Calculated properties

Compound & Symmetry & Method & Shear strain at the peak stress [%] & Ideal shear strength of the (001) planes along a [GPa] \\
\hline
neodymium cobalt silicide NdCoSi$_3$ & I4mm & r2SCAN & 25 & 13.77 \\
Gd-Th-Bi compound GdThBi$_2$ & R$\bar{3}$m & r2SCAN & 20 & 5.59 \\
hafnium chromium boride HfCr$_2$B$_2$ & I4/mmm & r2SCAN & 25 & 40.6 \\